Simulation summary

## amorphous InGaZnO4 (cooled at 270 K/ps), O atom (bonded to 2 In and 1 Zn; 2.86 Å from the defect) at an O vacancy holding one H (charge -1; as H on metal; the missing O was bonded to 1 In, 1 Ga and 2 Zn; nearest metals Ga at 1.9 Å, Zn at 2.4 Å, Zn at 2.5 Å, In at 2.9 Å and Ga at 3.4 Å)
LAK on r²SCAN geometries results
remark: such values missed their lab check; a learned potential made the glass; it may ionize in a larger cell; metals trap two of the electrons, and in HSE06 such forms are almost never as stable as charge +1
¹⁷O C_Q: 3.90 MHz